DFT results

[PBEsol+DMFT at 600 K, paramagnetic] zinc vanadium nitride Zn3V2N5 [Cmc21], double counting: following, bands: pbesol, kelvin: 600: DMFT bandgap Eg in the PM phase = 0.0 eV, DMFT mass enhancement = 1.40, DMFT electronic specific heat coefficient per formula unit = 15.1 mJ/(mol K²), maximum persistent local moment μ_loc (one Cartesian component, paramagnetic DMFT) = 0.33 μB, maximum root-mean-square z component of the instantaneous local moment in DMFT = 1.61 μB
[r2SCAN+DMFT at 600 K with a fixed double counting, paramagnetic] Zr6MnRu3Ga2O2 [R-3m], double counting: fixed, bands: r2scan, kelvin: 600: DMFT bandgap Eg in the PM phase = 0.0 eV, DMFT instantaneous local magnetic moment = 2.64 μB
[PBEsol+DMFT at 600 K with a fixed double counting, paramagnetic] NiFe2Se3 [P-1]: DMFT bandgap Eg in the PM phase = 0.0 eV, DMFT instantaneous local magnetic moment = 2.63 μB, DMFT local moment m_loc on long timescales = 2.20 μB
[PBEsol+DMFT at 600 K with a fixed double counting, paramagnetic] zirconium titanium manganese antimonide Zr3Ti3MnSb2 [P-62m], double counting: fixed, bands: pbesol, kelvin: 600: DMFT bandgap Eg in the PM phase = 0.0 eV, DMFT mass enhancement = 1.33, DMFT electronic specific heat coefficient per formula unit = 24.2 mJ/(mol K²), DMFT local moment m_loc on long timescales = 0.88 μB, DMFT instantaneous local magnetic moment = 2.24 μB